DFT results

compound & space group & case & theory & remark & result \\
\hline
Si(100)-(2×1), with one OH and one H on each dimer, and every OH on the same side of the row & - & C atom (in a molecule with no bond to the surface; bonded to H and 2 N; C-N 1.32 to 1.34 Å) of intact adsorbed 1,2,4-triazole, coverage 0.85 per nm² & r²SCAN ΔSCF on r²SCAN+rVV10 geometries & the surface is metastable, as it has a lower form & C 1s core-level binding energy (CLBE, from the surface's pre-adsorption vacuum level, aligned to one measured peak) 291.44 eV \\
silicon nitride wet-etch step in which aqueous F⁻ with NH4⁺ breaks the Si-N bond of the model cluster Si(OH)2F-NHSiH3 & - & 3 extra explicit H2O, [preassociated etchant] = 1 M, associative mechanism & r²SCAN-D4/SMD//B3LYP-D4 & this method missed its lab check; ωB97M-V's Si-N barriers are far below those from measured etch rates & ΔG‡ at 25 °C (maximum rise in G from the reactants or any prior minimum) 21.6 kJ mol⁻¹; log10 of the reaction rate per bond in 1/s from the Eyring equation at 25 °C with the preassociated etchant complex at 1 M 9.0 \\
AlEt3 adsorbed on bare MgO(100) & - & undissociated, 0.71 molecules/nm² & RPBE-D3//r²SCAN+rVV10 & not checked against measurements; counts from the monomer, though the vapour can be largely dimers & adsorption energy E_ads (negative = exothermic) -2.17 eV \\
SiH3N(CH3)2 adsorbed on Si-terminated TaSi2(10-12) precovered with 6.5 I per nm² & - & 1.53 nm² cell & optB88-vdW//rev-vdW-DF2 & the same calculation in rev-vdW-DF2 missed its lab check on clean surfaces; the surface itself rearranges; an adsorbed state may be short-lived; it may split as it lands; the search may have missed a lower arrangement of the layer; it binds differently on the clean surface & ΔΔE_ads vs. clean surface (positive = weaker binding) 0.90 eV \\
calcium and tin co-doped AlN, hexagonal BN-like polymorph with planarity enforced, 25% and 25% of cation sites respectively & - & σ = 0, single SQS configuration, Al24Ca12Sn12N48 & r²SCAN+rVV10 & - & mean Bader charge on Al atoms 2.49 e; mean Bader charge on Ca atoms 1.43 e; mean Bader charge on Sn atoms 2.05 e; mean Bader charge on N atoms -2.11 e \\
the aqueous conversion of [Cu(NH2OH)3(H2O)3]²⁺ (octahedral, doublet, ligand bound by 1 O on N and 2 amine N, protonated at O on N ×2 and amine N) to [Cu(NH2OH)3(H2O)2]²⁺ (square pyramidal, doublet, ligand bound by 2 O on N and 1 amine N, protonated at O on N and amine N ×2) & - & balanced by liquid water; ligand, in any protonation state: hydroxylamine & r²SCAN-D4/SMD//B3LYP-D4 with no outer waters & not checked against measurements & change in standard Gibbs free energy at 25 °C 2.9 kJ mol⁻¹ \\
hydroxylated (001) face of monoclinic-phase ZrO2 bearing 7.5 bridging OH groups per square nanometer & - & Cl atom (bonded to Zr of the surface; accepting an H bond from O) of reacted SiMe3Cl (split into C3H9Si (on O) and Cl (on Zr)), surface coverage 0.93 nm⁻² & HSE06 ΔSCF on r²SCAN+rVV10 geometries & its lab check passed, but had no case like this; other products may be lower & Cl 2p3/2 core-level binding energy (CLBE, from the surface's pre-adsorption vacuum level, aligned to one measured peak) 202.64 eV \\
B-Nb2O5 & - & K on the Nb site & r²SCAN with HSE06 band edges & the host's gap is unsure; the carriers probably lie mostly on the host's atoms & (-/2-) level relative to the valence band maximum 1.92 eV; (-/2-) level's depth below the conduction band minimum 2.14 eV; (2-/4-) level relative to the valence band maximum 2.10 eV; (2-/4-) level's depth below the conduction band minimum 1.96 eV \\
wet-chemical oxidation of the germanium–tin bond in Ge(OH)3–SnH3 (GeSn cluster model) by aqueous peracetic acid & - & multistep oxidation in 1 M etchant with 3 extra explicit solvent waters & PBE0-D3(BJ)/SMD//B3LYP-D4 & this method missed its lab check & Gibbs free energy of the intermediate (adduct) relative to the separated reactants at 25 °C 39.0 kJ mol⁻¹; ΔG_TS2 relative to the separated reactants, concerted Sn-O formation, Ge-Sn and O-O scission and 2 H transfers, 25 °C 81.9 kJ mol⁻¹ \\
Si_Hf near the o-Hf0.5Zr0.5O2(100)/a-SiO2 interface & - & interface 1, depth 0.1 Å into a-SiO2, 6 oxygen neighbors & HSE06 & one site in one model; includes a wider rearrangement of the stack; not converged with the cell's size; this method missed its lab check & U_eff (q = -1) -0.91 eV \\
trigonal YOF & - & Sr on the Y site, best-case growth conditions for incorporation, μ_Sr = -5.69 eV and μ_Y = -8.04 eV with the elemental standard states as zero & r²SCAN with HSE06 band edges & not checked against measurements & ΔEf(q = +1) with the Fermi energy at the VBM 1.21 eV; ΔEf(q = -1) with the Fermi energy at the VBM 3.46 eV; defect formation enthalpy with the Fermi energy at midgap 0.14 eV \\
zinc-blende phase of GaN in which calcium substitution for 18.8% of the cations is compensated by vacancies on 6.25% of the nitrogen sublattice & - & σ = 0, single SQS configuration, Ga39Ca9N45 & HSE06 on r²SCAN+rVV10 geometries & not checked against measurements & valence band top measured from that of the wurtzite phase, using anion alignment -0.07 eV; conduction-band offset relative to the wurtzite phase, aligned at the anions 0.29 eV \\
a bilayer of GaSe-type Ga2SeTe (Te-Ga-Ga-Se from the bottom) on ZrSe2 in AbC BaaB stacking & - & sites lettered from the bottom, anions in capitals, strained to a common lattice & rev-vdW-DF2 & not checked against measurements; rough, as the gap is nearly or fully closed & absolute VBM position (referenced to the vacuum above) -5.297 eV; vacuum-aligned CBM (top-side vacuum reference) -5.315 eV \\
N/Mo(100) at a coverage of 2.5 atoms/nm² & - & recoil ejection of N from the surface, outermost N atom with 5 N-Mo bonds to the surface, recoil along the outward surface normal, 0.79 nm² cell, 0 K & r²SCAN molecular dynamics & not checked against measurements; r2SCAN probably overstates the slab's magnetism & estimated outward translational energy of the desorbed N atom after a recoil of 7.974 eV 0.18 eV; estimated outward translational energy of the desorbed N atom after a recoil of 11.03 eV 3.30 eV \\
amorphous Al2O3 with 7.2 F per nm² & - & O atom (bonded to C, and to Al of the surface) of intact adsorbed hexafluoroacetylacetone (enol), coverage 0.90 per nm² & r²SCAN+rVV10 & one small patch, and a learned potential made the glass; the surface is metastable, as it has a lower form & length of the O–C bond 1.26 Å; d(O–Al_surf) 1.86 Å; z − z(top heavy atom of the adsorbate-free surface) 0.1 Å \\
single interstitial Al atom in a-Ta36Si14N50 & - & geometry-optimized from the largest cavities, site average & RPBE on r²SCAN geometries & not checked against measurements; a learned potential made the glass; the glass settled further at some sites; an estimate, as the glass settled further at some sites & formation energy in the Al-rich limit (bulk Al reference) -0.13 eV \\
rutile TiO2 & P42/mnm & Co on the Ti site, net spin moment: 4 μB for charge -1, 3 μB for charge -2 & HSE06 & the spin is unsure; depends on the cell's size & ΔQ (-1/-2) 2.08 amu^½ Å; largest atomic displacement between the -1 and -2 charge states 0.08 Å \\
HCl on the Si-terminated PtSi(011) surface (axes b < a < c) with a precoverage of 7.6 Pt per nm² & - & A = 1.58 nm² & RPBE//rev-vdW-DF2 & the same calculation in rev-vdW-DF2 missed its lab check on clean surfaces; an adsorbed state may be short-lived; the layer has a lower arrangement that the search missed; it binds differently on the clean surface & ΔΔE_ads vs. clean surface (positive = weaker binding) 0.07 eV \\
GaP & - & migration of the In interstitial, path: the lowest for long-range travel, charge +1 & PBEsol & a rival form or path lies close; not checked against measurements & migration volume (positive if pressure raises the barrier) -1.1 Å3; lowest slope of migration energy vs. tensile biaxial strain in the (001) plane among hop orientations -6 meV/%; strain derivative of the migration barrier for biaxial strain in the (001) plane (tensile positive), maximum over orientations 31 meV/%; min. dE_m/dε over orientations (uniaxial stress ∥ [110], tensile ε > 0) -33 meV/%; maximum strain derivative of the migration barrier over orientations, uniaxial stress along [110] (tensile strain positive) 48 meV/% \\
rutile SnO2 & P42/mnm & Os on the Sn site, net spin moment: 1 μB for charge +3, 0 μB for charge +2 & DD-r²SCAN & a lower electronic state was found; such values missed their lab check & reorganisation energy λ for q = +3, starting at the q = +2 equilibrium geometry 0.77 eV; HR factor, q = +3, starting at the q = +2 geometry 20; ħω_eff, charge state q = +3, along the +3/+2 configuration coordinate 30 meV; reorganisation energy λ for q = +2, starting at the q = +3 equilibrium geometry 0.81 eV; HR factor, q = +2, starting at the q = +3 geometry 20; ħω_eff, charge state q = +2, along the +3/+2 configuration coordinate 32 meV \\
GaP (F-43m) with Si on 6.25% of the Ga sites (1.5×10²¹ cm⁻³) & - & periodic array of neutral dopants, at the undoped r2SCAN lattice, no spin-orbit coupling & TASK on r²SCAN geometries & the same calculation in HSE06 missed its lab check & computed shift in band-gap energy when the undoped host is given as many electrons, balanced by a uniform positive background charge -0.051 eV \\
HfZrO4 & Pc & Ag on Hf's site, net spin 0 μB at charge -1 and 1 μB at charge -2 & DD-r²SCAN & - & (-/2-) level relative to the valence band maximum 2.02 eV; (-/2-) level's depth below the conduction band minimum 4.31 eV \\
4H-SiC & P63mc & Al on Si's site next to B on C's site, 4H polytype, charge -1, spin 1/2, on the hexagonal site of Si and the quasi-cubic site of C, about Cs symmetry, nucleus: Al with 3 C at 1.96 Å and 1 B at 2.12 Å, part of the defect, 2.12 Å from the atom with the most spin & r²SCAN on HSE06 geometries & the isotropic part lacks core polarization & ²⁷Al isotropic hyperfine coupling constant 80.3 MHz; ²⁷Al dipolar hyperfine coupling b (A∥ = a_iso + 2b) 27.9 MHz \\
clean Au(111) single-crystal surface & - & ordered monolayer of the phosphonic acid C12H11O3P (R-PO(OH)2 → RPO3H* + ½ H2, R = biphenyl-4-yl), grafting density 3.43 molecules/nm², 1 per simulation cell & optB88-vdW on rev-vdW-DF2 geometries & this kind of calculation missed its lab check; such changes were mostly too negative; noisy by about 0.05 eV; without the herringbone reconstruction & work function shift relative to the uncoated surface -0.83 eV \\